Calculated properties

Task: estimate the at 0 K, r2SCAN+rVV10 result for Cs2SnICl3 (space group Cm, monoclinic).
Answer: largest clamped Pockels coefficient r 57.88 pm/V, clamped n³r in the best direction 419.7 pm/V and largest clamped n³r over the permittivity along the field 24.61 pm/V

Q: What does at 0 K, LDA give for BeVO2(PO4) (space group P1, triclinic)?
A: The largest clamped Pockels coefficient r is 8.04 pm/V, the largest clamped n³r is 50.5 pm/V and the largest clamped n³r over the permittivity along the field is 7.81 pm/V.

Q: What does at 0 K, r2SCAN+rVV10 give for CsLiZnS2 (space group I-4m2)?
A: The largest clamped Pockels coefficient r is 1.11 pm/V, the largest clamped n³r is 10.2 pm/V and the clamped n³r over the permittivity along the field in the best direction is 1.37 pm/V.

Q: What does at 0 K, r2SCAN+rVV10 give for Rb7NbAs4 (rubidium niobium arsenide) (space group Pmn2_1, orthorhombic)?
A: The largest clamped Pockels coefficient r is 4.34 pm/V, the clamped n³r in the best direction is 53.7 pm/V and the largest clamped n³r over the permittivity along the field is 4.99 pm/V.

Task: estimate the at 0 K, r2SCAN result for K2TeS2 (space group Cmc2_1, orthorhombic).
Answer: largest clamped Pockels coefficient r 44.02 pm/V, clamped n³r in the best direction 692.2 pm/V and largest clamped n³r over the permittivity along the field 63.31 pm/V

Q: What does at 0 K, r2SCAN give for NaAu(IO3)4 (space group C2, monoclinic)?
A: The largest clamped Pockels coefficient r is 10.68 pm/V, the largest clamped n³r is 79.5 pm/V and the clamped n³r over the permittivity along the field in the best direction is 8.76 pm/V.

Task: estimate the at 0 K, r2SCAN result for K2BaSnTe4 (potassium barium tin telluride) (space group I-42m, tetragonal).
Answer: largest clamped Pockels coefficient r 5.79 pm/V, clamped n³r in the best direction 83.9 pm/V and largest clamped n³r over the permittivity along the field 7.69 pm/V

Task: estimate the at 0 K, r2SCAN result for Na2CaTiS4 (sodium calcium titanium sulfide) (space group P2, monoclinic).
Answer: largest clamped Pockels coefficient r 21.93 pm/V, largest clamped n³r 356.4 pm/V and largest clamped n³r over the permittivity along the field 20.60 pm/V

Task: estimate the at 0 K, r2SCAN result for SrTiGeO5 (space group Cc, monoclinic).
Answer: largest clamped Pockels coefficient r 64.48 pm/V, clamped n³r in the best direction 652.7 pm/V and largest clamped n³r over the permittivity along the field 14.13 pm/V

Task: estimate the at 0 K, r2SCAN result for KBaNbO4 (potassium barium niobium oxide) (space group Cmc2_1, orthorhombic).
Answer: largest clamped Pockels coefficient r 28.81 pm/V, clamped n³r in the best direction 241.2 pm/V and largest clamped n³r over the permittivity along the field 6.77 pm/V

Q: What does at 0 K, r2SCAN give for Rb2MoO3F2 (space group Pm, monoclinic)?
A: The largest clamped Pockels coefficient r is 28.52 pm/V, the clamped n³r in the best direction is 145.9 pm/V and the largest clamped n³r over the permittivity along the field is 13.80 pm/V.

Task: estimate the at 0 K, the Pockels tensor result for Cd(OH)Br (space group C2/m, monoclinic).
Answer: largest clamped Pockels coefficient r 0.00 pm/V, clamped n³r over the permittivity along the field in the best direction 0.00 pm/V and largest clamped n³r 0.00 pm/V

Task: estimate the at 0 K, r2SCAN result for Li4Ca3(CO3)5 (space group C2, monoclinic).
Answer: largest clamped Pockels coefficient r 2.08 pm/V, clamped n³r in the best direction 8.0 pm/V and largest clamped n³r over the permittivity along the field 1.16 pm/V

Task: estimate the at 0 K, the Pockels tensor result for K2TiO3 (potassium titanium oxide) (space group Cmcm, orthorhombic).
Answer: largest clamped Pockels coefficient r 0.00 pm/V, largest clamped n³r over the permittivity along the field 0.00 pm/V and clamped n³r in the best direction 0.0 pm/V

Q: What does at 0 K, r2SCAN give for ThZr(CN2)N2 (space group R3m, rhombohedral)?
A: The largest clamped Pockels coefficient r is 12.14 pm/V, the clamped n³r in the best direction is 215.2 pm/V and the largest clamped n³r over the permittivity along the field is 11.03 pm/V.

Q: What does at 0 K, r2SCAN give for KNa2HSe2 (space group P6_3mc, hexagonal)?
A: The largest clamped Pockels coefficient r is 16.60 pm/V, the largest clamped n³r is 140.2 pm/V and the clamped n³r over the permittivity along the field in the best direction is 15.87 pm/V.

Q: What does at 0 K, r2SCAN give for AgCdVO4 (silver cadmium vanadium oxide) (space group P1, triclinic)?
A: The largest clamped Pockels coefficient r is 5.05 pm/V, the largest clamped n³r is 49.8 pm/V and the clamped n³r over the permittivity along the field in the best direction is 2.87 pm/V.

Q: What does at 0 K, r2SCAN give for Ba(IO3)2 (space group Cm, monoclinic)?
A: The largest clamped Pockels coefficient r is 17.17 pm/V, the largest clamped n³r is 104.0 pm/V and the largest clamped n³r over the permittivity along the field is 13.87 pm/V.

Task: estimate the at 0 K, r2SCAN result for KCd(NO2)3 (space group R3).
Answer: largest clamped Pockels coefficient r 3.37 pm/V, clamped n³r over the permittivity along the field in the best direction 2.08 pm/V and largest clamped n³r 15.1 pm/V

Task: estimate the at 0 K, r2SCAN result for RbHg(CO3)F (space group P-6, hexagonal).
Answer: largest clamped Pockels coefficient r 6.28 pm/V, clamped n³r in the best direction 34.2 pm/V and largest clamped n³r over the permittivity along the field 3.54 pm/V

Task: estimate the at 0 K, r2SCAN result for K2NbO3(OH) (space group Fdd2, orthorhombic).
Answer: largest clamped Pockels coefficient r 80.06 pm/V, largest clamped n³r over the permittivity along the field 12.10 pm/V and clamped n³r in the best direction 634.3 pm/V

Task: estimate the at 0 K, r2SCAN result for Li3InP2 (lithium indium phosphide) (space group I-42d, tetragonal).
Answer: largest clamped Pockels coefficient r 5.03 pm/V, largest clamped n³r 103.4 pm/V and clamped n³r over the permittivity along the field in the best direction 7.85 pm/V

Q: What does at 0 K, r2SCAN give for RbBaLaTi3O9 (space group Cm, monoclinic)?
A: The largest clamped Pockels coefficient r is 39.19 pm/V, the clamped n³r in the best direction is 481.5 pm/V and the largest clamped n³r over the permittivity along the field is 7.72 pm/V.

Task: estimate the at 0 K, the Pockels tensor result for LiTaOF4 (space group P4/n, tetragonal).
Answer: largest clamped Pockels coefficient r 0.00 pm/V, largest clamped n³r over the permittivity along the field 0.00 pm/V and clamped n³r in the best direction 0.0 pm/V

Task: estimate the at 0 K, r2SCAN result for LaAgTa4O12 (lanthanum silver tantalum oxide) (space group Amm2, orthorhombic).
Answer: largest clamped Pockels coefficient r 13.88 pm/V, clamped n³r in the best direction 159.2 pm/V and largest clamped n³r over the permittivity along the field 1.66 pm/V

Task: estimate the at 0 K, r2SCAN+rVV10 result for K2PbO3 (potassium lead oxide) (space group Cmc2_1, orthorhombic).
Answer: largest clamped Pockels coefficient r 3.25 pm/V, largest clamped n³r 22.3 pm/V and clamped n³r over the permittivity along the field in the best direction 2.94 pm/V

Task: estimate the at 0 K, r2SCAN result for Na2Ta2O5F2 (space group I4_1md, tetragonal).
Answer: largest clamped Pockels coefficient r 25.69 pm/V, clamped n³r in the best direction 195.0 pm/V and largest clamped n³r over the permittivity along the field 4.98 pm/V

Task: estimate the at 0 K, r2SCAN result for Pb(OH)Br (space group R3m, rhombohedral).
Answer: largest clamped Pockels coefficient r 20.29 pm/V, largest clamped n³r 219.8 pm/V and largest clamped n³r over the permittivity along the field 14.15 pm/V

Q: What does at 0 K, r2SCAN give for MgZn3Ti2O8 (magnesium zinc titanium oxide) (space group P222_1, orthorhombic)?
A: The largest clamped Pockels coefficient r is 0.53 pm/V, the largest clamped n³r over the permittivity along the field is 0.31 pm/V and the clamped n³r in the best direction is 5.3 pm/V.

Q: What does at 0 K, the Pockels tensor give for Cs2AlH5 (space group P4/mmm)?
A: The largest clamped Pockels coefficient r is 0.00 pm/V, the clamped n³r over the permittivity along the field in the best direction is 0.00 pm/V and the largest clamped n³r is 0.00 pm/V.

Q: What does at 0 K, r2SCAN+rVV10 give for WTeO5 (space group P2_1, monoclinic)?
A: The largest clamped Pockels coefficient r is 14.73 pm/V, the largest clamped n³r is 158.1 pm/V and the clamped n³r over the permittivity along the field in the best direction is 9.37 pm/V.

Task: estimate the at 0 K, r2SCAN+rVV10 result for Hg2GaTe3I (space group P1).
Answer: largest clamped Pockels coefficient r 13.00 pm/V, largest clamped n³r 310.2 pm/V and clamped n³r over the permittivity along the field in the best direction 25.36 pm/V